Computed values

PBEsol on HSE06 geometries predicts that the (Si(Al)–v(Al)) defect complex in wurtzite AlN (charge 0, spin 1, about C1 symmetry, nucleus: N with 3 Al at 1.86 to 1.89 Å, 3.51 Å from the atom with the most spin) has an isotropic ¹⁴N hfcc of 10.3 MHz, a dipolar hyperfine coupling T of ¹⁴N (A∥ = A_iso + 2T) of 14.6 MHz, a ¹⁴N quadrupole coupling constant e²qQ/h of 4.14 MHz and a local spin population from Voronoi analysis of 0.650 electrons. DD-PBE0 on HSE06 geometries predicts that Ir(Ga) in wurtzite GaN (space group P6_3mc) (charge -1, spin 3/2, about C3v symmetry, nucleus: N with 3 Ga at 1.90 to 1.91 Å and 1 Ir at 2.14 Å, 2.14 Å from the atom with the most spin, mean of 3 alike) has an isotropic ¹⁴N hfcc of 7.44 MHz, a dipolar hyperfine coupling T of ¹⁴N (A∥ = A_iso + 2T) of 1.38 MHz, a ¹⁴N quadrupole coupling constant e²qQ/h of 0.12 MHz and a local spin population from Voronoi analysis of 0.172 electrons. HSE06 gives the (B(N)–Mg(B)) defect complex in h-BN (space group P6_3/mmc) (at the measured lattice, charge 0, spin 1/2, about C1 symmetry, nucleus: N with 3 B at 1.44 to 1.45 Å, 3.15 Å from the atom with the most spin, mean of 2 alike) an isotropic ¹⁴N hfcc of 3.55 MHz, a dipolar hyperfine coupling T of ¹⁴N (A∥ = A_iso + 2T) of 1.18 MHz, a ¹⁴N quadrupole coupling constant e²qQ/h of -0.12 MHz, a quadrupolar asymmetry parameter η_Q of 0.24, a local spin population from Voronoi analysis of 0.022 electrons and an atomic s spin population ρ_s (PAW sphere) of 0.001 electrons. DD-PBE0 on HSE06 geometries gives Pd(Si) in beta-Si3N4 (charge -3, spin 1/2, about C1 symmetry, nucleus: N with 3 Si at 1.72 to 1.80 Å, 3.03 Å from the atom with the most spin) an isotropic ¹⁴N hfcc of 4.42 MHz, a dipolar hyperfine coupling T of ¹⁴N (A∥ = A_iso + 2T) of 0.47 MHz, a ¹⁴N quadrupole coupling constant e²qQ/h of -2.23 MHz and a local spin population from Voronoi analysis of 0.009 electrons. DD-PBE0 on HSE06 geometries gives Bi on Si's site in Si2N2O (space group Cmc21) (charge -2, spin 1/2, about C1 symmetry, nucleus: N with 2 Si at 1.67 to 1.68 Å and 1 Bi at 2.24 Å, 2.24 Å from the atom with the most spin) (remark: this charge is never the stable one) an isotropic ¹⁴N hfcc of 8.41 MHz, a dipolar hyperfine coupling T of ¹⁴N (A∥ = A_iso + 2T) of 1.72 MHz, a ¹⁴N quadrupole coupling constant e²qQ/h of -2.31 MHz and a local spin population from Voronoi analysis of 0.041 electrons.